DFT results

PET-OMAD-S (machine-learned potential) predicts that TaVAl₆ (Cmmm, orthorhombic) has an isotropic aggregate V_S of 4.075 km s⁻¹ and an elastic-constant Debye temperature T_D of 543.2 K.
PET-OMAD-S (machine-learned potential) predicts that Sc₃PtAu₂ (P3̄m1, trigonal) has an isotropic aggregate V_S of 1.965 km s⁻¹ and an elastic-constant Debye temperature T_D of 249.4 K.
PET-OMAD-S (machine-learned potential) gives HfZr3Ni4Sn4 (P-43m) an isotropic aggregate V_S of 2.845 km s⁻¹ and an elastic-constant Debye temperature T_D of 355.9 K.
DFT (PBEsol) gives Zr₃InN₄ (Pm3̄m, cubic) an isotropic aggregate V_S of 3.878 km s⁻¹ and an elastic-constant Debye temperature T_D of 560.4 K.
PET-OMAD-S (machine-learned potential) gives ordered LiIn₀.₅Ga₀.₅Te₂ (I4̄, tetragonal) an isotropic aggregate V_S of 1.571 km s⁻¹ and an elastic-constant Debye temperature T_D of 166.7 K.
DFT-LDA predicts that LaSn₂Pb (P4/mmm, tetragonal) has an isotropic aggregate V_S of 1.853 km s⁻¹ and an elastic-constant Debye temperature T_D of 206.2 K.
PET-OMAD-S (machine-learned potential) gives ordered Ba₀.₂₅Sr₀.₇₅Cl₂ (Pm3̄m, cubic) an isotropic aggregate V_S of 1.988 km s⁻¹ and an elastic-constant Debye temperature T_D of 217.4 K.
DFT (PBE) gives GaBP₂ (P3m1, trigonal) an isotropic aggregate V_S of 4.651 km s⁻¹ and an elastic-constant Debye temperature T_D of 604.7 K.
PET-OMAD-S (machine-learned potential) predicts that Sc4SN3 (Pm-3m) has an isotropic aggregate V_S of 5.682 km s⁻¹ and an elastic-constant Debye temperature T_D of 800.9 K.
DFT (PBEsol) predicts that YLuCo6B4 (P6/mmm) has an isotropic aggregate V_S of 3.910 km s⁻¹ and an elastic-constant Debye temperature T_D of 592.4 K.
PET-OMAD-S (machine-learned potential) predicts that YLuPt₂Sb₂ (P4̄m2, tetragonal) has an isotropic aggregate V_S of 2.205 km s⁻¹ and an elastic-constant Debye temperature T_D of 257.8 K.
DFT (PBEsol) predicts that ordered Mg₀.₅Zn₀.₅O (P3m1, trigonal) (under biaxial strain of -1% in the (0001) plane) has an isotropic aggregate V_S of 3.127 km s⁻¹ and an elastic-constant Debye temperature T_D of 461.4 K.
DFT (PBEsol) predicts that CuAu-ordered In₀.₅Ga₀.₅P has an isotropic aggregate V_S of 2.991 km s⁻¹ and an elastic-constant Debye temperature T_D of 350.4 K.
DFT (PBEsol) gives ordered YSb₀.₇₅P₀.₂₅ (Pm3̄m, cubic) an isotropic aggregate V_S of 2.691 km s⁻¹ and an elastic-constant Debye temperature T_D of 296.2 K.
PET-OMAD-S (machine-learned potential) gives Na2In2SeS3 (Cm) an isotropic aggregate V_S of 2.522 km s⁻¹ and an elastic-constant Debye temperature T_D of 299.8 K.
PET-OMAD-S (machine-learned potential) gives ordered Na₀.₅Li₂.₅Sb (P3m1, trigonal) an isotropic aggregate V_S of 2.554 km s⁻¹ and an elastic-constant Debye temperature T_D of 305.1 K.